{"formula": "tetragonal TiAlN2", "sg": "I4_1/amd, no. 141", "case": "S diffusing interstitially, ground state S_N with the N atom pushed out, slow axis [001]", "xc": "r2SCAN + harmonic transition-state theory", "remark": "not checked against measurements; the small cell strains the interstitial, raising its energy; the small cell strains the saddle, raising its energy; one saddle of the network is mostly a move of host atoms, with an assumed prefactor; a lower path may have been missed; most of the impurity would be trapped at vacancies, so a measured diffusivity would be lower", "base-10 logarithm of the diffusivity D (m²/s) at 100 °C": -57.7, "base-10 logarithm of the diffusivity D (m²/s) at 400 °C": -34.8, "base-10 logarithm of the diffusivity D (m²/s) at 800 °C": -24.3, "diffusion Ea (local Arrhenius slope, 400 °C) [eV]": 3.79, "log₁₀ of the diffusivity prefactor in m²/s at 400 °C": -6.4}
{"formula": "one bromine atom introduced into the amorphous Ti35Si22N43 structure", "case": "averaged over cells, tunneling neglected", "xc": "PBEsol + harmonic transition-state theory on rescaled r2SCAN geometries and vibrations", "remark": "not checked against measurements; a site's energy may be too low, if the glass itself settled; a saddle's energy may be too low, if the glass itself settled; a most stable site has a host atom moved to another place, and a lower one may have been missed; leaves out a cell with no converged saddle; for H in metallic glasses such barriers are mostly above the measured ones; a learned potential made the glass; may be off by several orders of magnitude", "decimal logarithm of diffusivity D in m²·s⁻¹ at T = 25 °C": -89.4, "decimal logarithm of diffusivity D in m²·s⁻¹ at T = 100 °C": -72.9, "decimal logarithm of diffusivity D in m²·s⁻¹ at T = 400 °C": -43.7}
{"formula": "TaN", "sg": "P-6m2", "case": "S migration by the interstitial mechanism, at rest S takes a site of N and pushes that atom out, in the fastest direction, within the (001) plane", "xc": "r2SCAN+rVV10 + harmonic transition-state theory on rescaled r2SCAN geometries and vibrations", "remark": "not checked against measurements; the small cell strains the interstitial, raising its energy; the small cell strains the saddle, raising its energy; a lower path may have been missed; most of the impurity would be trapped at vacancies, so a measured diffusivity would be lower", "base-10 logarithm of the diffusivity D (m²/s) at 100 °C": -73.4, "base-10 logarithm of the diffusivity D (m²/s) at 400 °C": -43.7, "base-10 logarithm of the diffusivity D (m²/s) at 800 °C": -30.0, "diffusion Ea (local Arrhenius slope, 400 °C) [eV]": 4.93, "log₁₀ of the diffusivity prefactor in m²/s at 400 °C": -6.8}
{"formula": "tetragonal TiAl3", "sg": "I4/mmm, no. 139", "case": "I diffusing interstitially, I displacing Al from its lattice site at rest, fast-direction diffusivity, near-isotropic", "xc": "PBEsol + harmonic transition-state theory on rescaled r2SCAN geometries and vibrations", "remark": "not checked against measurements; the lowest interstitial has a host atom off its site, which may take a high barrier to reach; a lower, broken-up form of the interstitial isn't counted; the small cell strains the saddle, raising its energy; one saddle of the network is mostly a move of host atoms, with an assumed prefactor; a lower path may have been missed; most of the impurity would be trapped at vacancies, so a measured diffusivity would be lower; reaching this path from the most stable site may cost more", "base-10 logarithm of the diffusivity D (m²/s) at 100 °C": -36.9, "base-10 logarithm of the diffusivity D (m²/s) at 400 °C": -23.5, "base-10 logarithm of the diffusivity D (m²/s) at 800 °C": -17.2, "diffusion Ea (local Arrhenius slope, 400 °C) [eV]": 2.23, "log₁₀ of the diffusivity prefactor in m²/s at 400 °C": -6.7}
{"formula": "one sulfur atom introduced into the amorphous WSi2 structure", "case": "averaged over cells, tunneling neglected", "xc": "r2SCAN + harmonic transition-state theory", "remark": "not checked against measurements; a most stable site has a host atom moved to another place, and a lower one may have been missed; for H in metallic glasses such barriers are mostly above the measured ones; a learned potential made the glass; may be off by several orders of magnitude", "decimal logarithm of diffusivity D in m²·s⁻¹ at T = 25 °C": -63.2, "decimal logarithm of diffusivity D in m²·s⁻¹ at T = 100 °C": -51.9, "decimal logarithm of diffusivity D in m²·s⁻¹ at T = 400 °C": -31.8}
{"formula": "trigonal V2N", "sg": "P-31m, no. 162", "case": "F diffusing interstitially, along the fastest diffusion direction, in the (001) plane", "xc": "r2SCAN + harmonic transition-state theory", "remark": "not checked against measurements; reaching this path from the most stable site may cost more", "base-10 logarithm of the diffusivity D (m²/s) at 100 °C": -16.4, "base-10 logarithm of the diffusivity D (m²/s) at 400 °C": -12.1, "base-10 logarithm of the diffusivity D (m²/s) at 800 °C": -10.1, "diffusion Ea (local Arrhenius slope, 400 °C) [eV]": 0.73, "log₁₀ of the diffusivity prefactor in m²/s at 400 °C": -6.6}
{"formula": "orthorhombic Mo2C", "sg": "Pbcn, no. 60", "case": "S diffusing interstitially, parallel to [001], the direction of highest diffusivity, at equilibrium S replaces one C and pushes it off its site", "xc": "RPBE + harmonic transition-state theory on rescaled r2SCAN geometries and vibrations", "remark": "not checked against measurements; the lowest interstitial has a host atom off its site, which may take a high barrier to reach; in the undisturbed crystal it would dissolve less, bind to vacancies more strongly and perhaps move faster; one saddle of the network is mostly a move of host atoms, with an assumed prefactor; most of the impurity would be trapped at vacancies, so a measured diffusivity would be lower; reaching this path from the most stable site may cost more", "base-10 logarithm of the diffusivity D (m²/s) at 100 °C": -23.1, "base-10 logarithm of the diffusivity D (m²/s) at 400 °C": -15.9, "base-10 logarithm of the diffusivity D (m²/s) at 800 °C": -12.5, "diffusion Ea (local Arrhenius slope, 400 °C) [eV]": 1.20, "log₁₀ of the diffusivity prefactor in m²/s at 400 °C": -6.9}
{"formula": "one nitrogen atom introduced into the amorphous TiN structure", "case": "averaged over cells, tunneling neglected", "xc": "RPBE + harmonic transition-state theory on rescaled r2SCAN geometries and vibrations", "remark": "not checked against measurements; a most stable site has a host atom moved to another place, and a lower one may have been missed; exchange with the host's own atoms wasn't searched, and may be easier; for H in metallic glasses such barriers are mostly above the measured ones; a learned potential made the glass; may be off by several orders of magnitude", "decimal logarithm of diffusivity D in m²·s⁻¹ at T = 25 °C": -61.5, "decimal logarithm of diffusivity D in m²·s⁻¹ at T = 100 °C": -50.5, "decimal logarithm of diffusivity D in m²·s⁻¹ at T = 400 °C": -30.8}
{"formula": "hexagonal Ti2AlC", "sg": "P6_3/mmc, no. 194", "case": "Ar diffusing interstitially, via kick-out of Al by Ar, along [001], the slowest diffusion direction", "xc": "PBEsol + harmonic transition-state theory on rescaled r2SCAN geometries and vibrations", "remark": "not checked against measurements; one hop wasn't confirmed by a DFT saddle, so a barrier may be higher; a lower path may have been missed; most of the impurity would be trapped at vacancies, so a measured diffusivity would be lower", "base-10 logarithm of the diffusivity D (m²/s) at 100 °C": -82.8, "base-10 logarithm of the diffusivity D (m²/s) at 400 °C": -48.2, "base-10 logarithm of the diffusivity D (m²/s) at 800 °C": -32.2, "diffusion Ea (local Arrhenius slope, 400 °C) [eV]": 5.74, "log₁₀ of the diffusivity prefactor in m²/s at 400 °C": -5.2}
{"formula": "an extra C atom in amorphous TiSi", "case": "mean over cells, no tunneling", "xc": "r2SCAN + harmonic transition-state theory", "remark": "not checked against measurements; a site's energy may be too low, if the glass itself settled; a most stable site has a host atom moved to another place, and a lower one may have been missed; for H in metallic glasses such barriers are mostly above the measured ones; a learned potential made the glass; may be off by several orders of magnitude", "decimal logarithm of diffusivity D in m²·s⁻¹ at T = 25 °C": -45.3}
{"formula": "cubic WN", "sg": "Pm-3m, no. 221", "case": "F diffusing interstitially, stable configuration: substitutional F on the N sublattice plus the ejected N atom", "xc": "r2SCAN+rVV10 + harmonic transition-state theory on rescaled r2SCAN geometries and vibrations", "remark": "not checked against measurements; the lowest interstitial has a host atom off its site, which may take a high barrier to reach; in the undisturbed crystal it would dissolve less, bind to vacancies much more strongly and perhaps move faster; a lower path may have been missed; most of the impurity would be trapped at vacancies, so a measured diffusivity would be lower; reaching this path from the most stable site may cost more", "base-10 logarithm of the diffusivity D (m²/s) at 800 °C": -28.9, "log₁₀ of the diffusivity prefactor in m²/s at 400 °C": -6.6}
{"formula": "orthorhombic TiSi2", "sg": "Cmcm, no. 63", "case": "He diffusing interstitially, along the [001] axis of maximum diffusivity", "xc": "PBEsol + harmonic transition-state theory on rescaled r2SCAN geometries and vibrations", "remark": "not checked against measurements; the barrier within one plane is at rougher settings; most of the impurity would be trapped at vacancies, so a measured diffusivity would be lower; reaching this path from the most stable site may cost more", "base-10 logarithm of the diffusivity D (m²/s) at 100 °C": -17.8, "base-10 logarithm of the diffusivity D (m²/s) at 400 °C": -12.6, "base-10 logarithm of the diffusivity D (m²/s) at 800 °C": -10.2, "diffusion Ea (local Arrhenius slope, 400 °C) [eV]": 0.87, "log₁₀ of the diffusivity prefactor in m²/s at 400 °C": -6.1}
{"formula": "hexagonal Re", "sg": "P6_3/mmc, no. 194", "case": "C diffusing interstitially, along [001], the slowest diffusion direction", "xc": "PBEsol + harmonic transition-state theory on rescaled r2SCAN geometries and vibrations", "remark": "the same calculation in r2SCAN missed its lab check on diffusivities", "base-10 logarithm of the diffusivity D (m²/s) at 100 °C": -45.1, "base-10 logarithm of the diffusivity D (m²/s) at 400 °C": -27.6, "base-10 logarithm of the diffusivity D (m²/s) at 800 °C": -19.5, "diffusion Ea (local Arrhenius slope, 400 °C) [eV]": 2.91, "log₁₀ of the diffusivity prefactor in m²/s at 400 °C": -5.8}
{"formula": "hexagonal MoP", "sg": "P-6m2, no. 187", "case": "O diffusing interstitially, along the axis of minimum mobility, little anisotropy", "xc": "r2SCAN+rVV10 + harmonic transition-state theory on rescaled r2SCAN geometries and vibrations", "remark": "not checked against measurements", "base-10 logarithm of the diffusivity D (m²/s) at 100 °C": -37.8, "base-10 logarithm of the diffusivity D (m²/s) at 400 °C": -23.5, "base-10 logarithm of the diffusivity D (m²/s) at 800 °C": -16.8, "diffusion Ea (local Arrhenius slope, 400 °C) [eV]": 2.39, "log₁₀ of the diffusivity prefactor in m²/s at 400 °C": -5.6}
{"formula": "hexagonal TaSi2", "sg": "P6_222, no. 180", "case": "O diffusing interstitially, along [001], the slowest diffusion direction", "xc": "r2SCAN + harmonic transition-state theory", "remark": "not checked against measurements; reaching this path from the most stable site may cost more", "base-10 logarithm of the diffusivity D (m²/s) at 100 °C": -15.8, "base-10 logarithm of the diffusivity D (m²/s) at 400 °C": -11.7, "base-10 logarithm of the diffusivity D (m²/s) at 800 °C": -9.9, "diffusion Ea (local Arrhenius slope, 400 °C) [eV]": 0.67, "log₁₀ of the diffusivity prefactor in m²/s at 400 °C": -6.7}
{"formula": "one oxygen atom introduced into the amorphous Ru50Ti50 structure", "case": "averaged over cells, tunneling neglected", "xc": "r2SCAN + harmonic transition-state theory", "remark": "not checked against measurements; for H in metallic glasses such barriers are mostly above the measured ones; a learned potential made the glass; may be off by several orders of magnitude", "decimal logarithm of diffusivity D in m²·s⁻¹ at T = 25 °C": -38.4, "decimal logarithm of diffusivity D in m²·s⁻¹ at T = 100 °C": -32.0, "decimal logarithm of diffusivity D in m²·s⁻¹ at T = 400 °C": -20.7}
{"formula": "trigonal Ni2Al3", "sg": "P-3m1, no. 164", "case": "Cl diffusing interstitially, along [001], the slowest diffusion direction", "xc": "RPBE + harmonic transition-state theory on rescaled r2SCAN geometries and vibrations", "remark": "not checked against measurements; the lowest interstitial has a host atom off its site, which may take a high barrier to reach; in the undisturbed crystal it would dissolve less, bind to vacancies much more strongly and perhaps move faster; the barrier for three-dimensional diffusion is at rougher settings; one hop wasn't confirmed by a DFT saddle, so a barrier may be higher; reaching this path from the most stable site may cost more", "base-10 logarithm of the diffusivity D (m²/s) at 100 °C": -49.3, "base-10 logarithm of the diffusivity D (m²/s) at 400 °C": -30.0, "base-10 logarithm of the diffusivity D (m²/s) at 800 °C": -21.0, "diffusion Ea (local Arrhenius slope, 400 °C) [eV]": 3.21, "log₁₀ of the diffusivity prefactor in m²/s at 400 °C": -6.0}
{"formula": "orthorhombic NiSi", "sg": "Pnma, no. 62", "case": "I diffusing interstitially, parallel to [010], the direction of highest diffusivity, at equilibrium I replaces one Si and pushes it off its site", "xc": "PBEsol + harmonic transition-state theory on rescaled r2SCAN geometries and vibrations", "remark": "not checked against measurements; the lowest interstitial has a host atom off its site, which may take a high barrier to reach; the small cell strains the interstitial, raising its energy; the small cell strains the saddle, raising its energy; one saddle of the network is mostly a move of host atoms, with an assumed prefactor; most of the impurity would be trapped at vacancies, so a measured diffusivity would be lower", "base-10 logarithm of the diffusivity D (m²/s) at 100 °C": -34.1, "base-10 logarithm of the diffusivity D (m²/s) at 400 °C": -22.0, "base-10 logarithm of the diffusivity D (m²/s) at 800 °C": -16.3, "diffusion Ea (local Arrhenius slope, 400 °C) [eV]": 2.02, "log₁₀ of the diffusivity prefactor in m²/s at 400 °C": -6.8}
{"formula": "cubic Mo3Si", "sg": "Pm-3n, no. 223", "case": "P diffusing interstitially", "xc": "RPBE + harmonic transition-state theory on rescaled r2SCAN geometries and vibrations", "remark": "not checked against measurements; most of the impurity would be trapped at vacancies, so a measured diffusivity would be lower", "base-10 logarithm of the diffusivity D (m²/s) at 100 °C": -8.6, "base-10 logarithm of the diffusivity D (m²/s) at 400 °C": -8.1, "base-10 logarithm of the diffusivity D (m²/s) at 800 °C": -7.8, "diffusion Ea (local Arrhenius slope, 400 °C) [eV]": 0.09, "log₁₀ of the diffusivity prefactor in m²/s at 400 °C": -7.4}
{"formula": "cubic Ta", "sg": "Im-3m, no. 229", "case": "He diffusing interstitially", "xc": "r2SCAN + harmonic transition-state theory", "remark": "not checked against measurements; rough, as the barrier is comparable to kT", "base-10 logarithm of the diffusivity D (m²/s) at 100 °C": -8.5, "base-10 logarithm of the diffusivity D (m²/s) at 400 °C": -7.9, "base-10 logarithm of the diffusivity D (m²/s) at 800 °C": -7.6, "diffusion Ea (local Arrhenius slope, 400 °C) [eV]": 0.10, "log₁₀ of the diffusivity prefactor in m²/s at 400 °C": -7.1}
{"formula": "orthorhombic MoN", "sg": "Pnma, no. 62", "case": "F diffusing interstitially, along the [010] axis of maximum diffusivity", "xc": "RPBE + harmonic transition-state theory on rescaled r2SCAN geometries and vibrations", "remark": "not checked against measurements; the small cell strains the saddle, raising its energy; most of the impurity would be trapped at vacancies, so a measured diffusivity would be lower", "base-10 logarithm of the diffusivity D (m²/s) at 100 °C": -29.0, "base-10 logarithm of the diffusivity D (m²/s) at 400 °C": -19.0, "base-10 logarithm of the diffusivity D (m²/s) at 800 °C": -14.3, "diffusion Ea (local Arrhenius slope, 400 °C) [eV]": 1.67, "log₁₀ of the diffusivity prefactor in m²/s at 400 °C": -6.5}
{"formula": "one nitrogen atom introduced into the amorphous Ta50Si20N30 structure", "case": "averaged over cells, tunneling neglected", "xc": "PBEsol + harmonic transition-state theory on rescaled r2SCAN geometries and vibrations", "remark": "not checked against measurements; the glass itself settled at a site, which makes this unsure; exchange with the host's own atoms wasn't searched, and may be easier; for H in metallic glasses such barriers are mostly above the measured ones; a learned potential made the glass; may be off by several orders of magnitude", "decimal logarithm of diffusivity D in m²·s⁻¹ at T = 25 °C": -43.3, "decimal logarithm of diffusivity D in m²·s⁻¹ at T = 100 °C": -35.9, "decimal logarithm of diffusivity D in m²·s⁻¹ at T = 400 °C": -22.8}
{"formula": "one sulfur atom introduced into the amorphous W2N structure", "case": "averaged over cells, tunneling neglected", "xc": "RPBE + harmonic transition-state theory on rescaled r2SCAN geometries and vibrations", "remark": "not checked against measurements; a site's energy may be too low, if the glass itself settled; the glass itself settled at a saddle, which makes this unsure; a cell of the glass isn't fully settled; the settled glass's own saddles weren't calculated, which makes the barrier unsure; a most stable site has a host atom moved to another place, and a lower one may have been missed; mostly host atoms move at a saddle, so the prefactor is poor; an unconverged hop may be higher; leaves out a cell with no converged saddle; for H in metallic glasses such barriers are mostly above the measured ones; a learned potential made the glass; may be off by several orders of magnitude", "decimal logarithm of diffusivity D in m²·s⁻¹ at T = 25 °C": -66.0, "decimal logarithm of diffusivity D in m²·s⁻¹ at T = 100 °C": -54.0, "decimal logarithm of diffusivity D in m²·s⁻¹ at T = 400 °C": -32.9}